Computed values

When O4 Sn1 Zr1 (#65) is calculated with HSE06, the maximum distance from Zr to its first-shell neighbors is 2.108 Å.